Computed values

| Crystal | Case | Functional | Remark | s-orbital spin population in the atom's PAW sphere [electrons] | l = 1 projected spin population in the atom's PAW augmentation sphere [electrons] |
|---|---|---|---|---|---|
| amorphous InGaZnO₄ (a-InGaZnO₄) | O atom (neighbours Ga at 1.91 Å (which has 4 O), Zn at 2.10 Å (4 O), In at 2.17 Å (4 O), Zn at 2.19 Å (4 O); 2.59 Å from the defect) at interstitial H (charge 0; as H on metal; nearest metals Zn at 1.8 Å, Zn at 2.7 Å, Ga at 3.0 Å, Ga at 3.3 Å and Ga at 3.3 Å) | LAK on r2SCAN geometries | a learned potential made the glass; this form is never the stable one in HSE06 | 0.004 | 0.059 |